DFT results

r²SCAN+rVV10 gives a loss peak (mostly the O-H stretch of weakly hydrogen-bonded OH bonded to Si; the lower in wavenumber of 2 such) in the infrared difference spectrum (after less before, reacting groups only, field normal to the surface, 20 cm-1 line width) of the step O-H* + O-HfBr3* → (O)2HfBr2* + HBr (earlier: HfBr4 binds at O-H and loses Br as HBr) on SiO2 (amorphous, surface OH: 4.1 nm⁻²) (1.5 nm² supercell) (remark: not checked against measurements; one small patch, and a learned potential made the glass; the product may have lower forms) a magnitude of the negative IR difference peak per cell, as the intensity of one line of equal height of 150 km/mol.
r²SCAN+rVV10 predicts that a loss peak (mostly the Si-H stretch of SiH bonded to three Si) in the infrared difference spectrum (after less before, reacting groups only, field normal to the surface, 20 cm-1 line width) of the step SnH4(g) → SnH3* + H* (at two bonded surface atoms (bare Si and bare Si)) on otherwise H-covered Si(110) (1.3 nm² cell) (remark: not checked against measurements; the product may have lower forms) has a magnitude of the negative IR difference peak per cell, as the intensity of one line of equal height of 5.4 km/mol.
r²SCAN+rVV10 gives a loss peak (mostly the Si-H stretch of SiH bonded to three Mo) in the infrared difference spectrum (after less before, reacting groups only, field normal to the surface, 20 cm-1 line width) of the step SiH3* → SiH2* + H* (earlier: SiH4 dissociates at its bond to H) on bare (110)-oriented Mo (1.1 nm² supercell) (remark: not checked against measurements; the product may have lower forms) a magnitude of the negative IR difference peak per cell, as the intensity of one line of equal height of 30 km/mol.
r²SCAN+rVV10 predicts that a loss peak (mostly the umbrella of CH3 bonded to two Rh) in the infrared difference spectrum (after less before, reacting groups only, field normal to the surface, 20 cm-1 line width) of the step Me* + H* → CH4 (earlier: CH4 dissociates at a bond to H) on bare (111)-oriented Rh (1.0 nm² supercell) (remark: not checked against measurements; the product may have lower forms) has a magnitude of the negative IR difference peak per cell, as the intensity of one line of equal height of 3.2 km/mol.
r²SCAN+rVV10 predicts that a loss peak (mostly the O-H stretch of hydrogen-bonded OH bonded to two Zn) in the infrared difference spectrum (after less before, reacting groups only, field normal to the surface, 20 cm-1 line width) of the step O-H* + O-SiH2(NEt2)* → (O)2SiH2* + HNEt2 (earlier: SiH2(NEt2)2 binds at O-H and loses NEt2 as HNEt2) on InGaZnO4 (amorphous, surface OH: 6.9 nm⁻²) (1.2 nm² supercell) (remark: not checked against measurements; one small patch, and a learned potential made the glass; the product may have lower forms) has a magnitude of the negative IR difference peak per cell, as the intensity of one line of equal height of 23 km/mol.
r²SCAN+rVV10 gives a loss peak (mostly the symmetric C-H stretch of CH2 bonded to C and three Ru) in the infrared difference spectrum (after less before, reacting groups only, field normal to the surface, 20 cm-1 line width) of the step ZnEt* → Zn* + Et* (earlier: ZnEt2 dissociates at its bond to Et) on bare Ru(0001) (1.0 nm² cell) (remark: not checked against measurements; the product may have lower forms) a magnitude of the negative IR difference peak per cell, as the intensity of one line of equal height of 1.3 km/mol.
r²SCAN+rVV10 predicts that a loss peak (mostly the bend of NH bonded to two Si) in the infrared difference spectrum (after less before, reacting groups only, field normal to the surface, 20 cm-1 line width) of the step O-H* + SiMe3(NMe2) → O-SiMe3* + HNMe2 on β-Si3N4(0001) with 6.0 OH and 6.0 NH per nm² (1.5 nm² cell) (remark: not checked against measurements; the product may have lower forms) has a magnitude of the negative IR difference peak per cell, as the intensity of one line of equal height of 4.8 km/mol.
r²SCAN+rVV10 predicts that a loss peak (mostly the O-H stretch of hydrogen-bonded OH bonded to two Al; the higher in wavenumber of 2 such) in the infrared difference spectrum (after less before, reacting groups only, field normal to the surface, 20 cm-1 line width) of the step O-SiMe3* + ZnEt2 → O-ZnEt* + SiMe3Et (earlier: SiMe3(NMe2) binds at O-H and loses NMe2 as HNMe2) on hydroxylated α-Al2O3(0001), with 15.3 bridging OH per nm² (1.4 nm² cell) (remark: not checked against measurements; the product may have lower forms) has a magnitude of the negative IR difference peak per cell, as the intensity of one line of equal height of 130 km/mol.
r²SCAN+rVV10 gives a loss peak (mostly the symmetric C-H stretch of CH3 bonded to Si) in the infrared difference spectrum (after less before, reacting groups only, field normal to the surface, 20 cm-1 line width) of the step SiMe3* → SiMe2* + Me* (earlier: SiMe3(NMe2) dissociates at its bond to NMe2) on bare (111)-oriented Al (1.1 nm² supercell) (remark: not checked against measurements; the product may have lower forms) a magnitude of the negative IR difference peak per cell, as the intensity of one line of equal height of 10 km/mol.